First-principles data

At the DFT (PBEsol) level, cubic ordered Na₂Se₀.₂₅S₀.₇₅ in Pm3̄m, no. 221 shows a transverse speed of sound in a polycrystal of 2.894 km/s and an elastic Debye temperature of 333.7 K.

At the MACE-MPA-0+D3(BJ) (machine-learned potential) level, GaSBr in Pmn21 shows a formation energy of -0.96 eV/atom.